Computed values

orthorhombic AlO in Imm2, No. 44, -1% isotropic strain within the (010) plane by DFT-HSE06 => calculated E_g 3.08 eV
tetragonal Al3Ni2 in I4/mmm, No. 139, ε_[100] = -2.4%, uniaxial by PET-OMat-S (machine-learned potential) => strain-induced change in total energy 1.018 meV/atom, uniaxial normal stress (compression negative) -1.093 GPa
orthorhombic UBC in Cmcm, No. 63, +0.8% isotropic strain within the (001) plane by DFT-PBEsol (remark: without LO-TO splitting) => highest phonon wavenumber at q = 0 (without LO–TO splitting) 945 cm-1
WZ AlAs, ε_[0001] = +1%, uniaxial by DFT-PBEsol => lowest Γ-point phonon frequency excluding acoustic modes (imaginary reported as negative) 68.52 cm-1, direction-averaged optical dielectric constant 9.571, n_∞ (orientational average) 3.094; vs experimental value: unstrained AlAs (F-43m): electronic permittivity 8.16 (300 K); unstrained AlAs (zincblende, F-43m): refractive index 3.178 (300 K)
tetragonal Ni2CoAlC in P4/mmm, No. 123 by DFT-HSE06 => magnetic moment per atom 0.36 μB per atom
Y3NiZn2Al3 in P-62m, -1% uniaxial strain along [0001] by DFT-HSE06 => calculated E_g 0.00 eV
trigonal IrPtCo8 in P3m1, No. 156 by DFT-PBEsol => magnetic moment per atom 1.36 μB per atom
tetragonal GaAgSe2 in P42/m, No. 84 by DFT-HSE06 => strong-absorption onset (α = 10 μm⁻¹) 4.055 eV, power reflection coefficient at 589 nm 12.95 %, refractive index at 589 nm 2.124, optical constant k at λ = 589 nm 0.000, refractive index at 193 nm 2.210, optical constant k at λ = 193 nm 1.616; vs experimental value: GaAgSe2 (chalcopyrite, I-42d): refractive index 2.8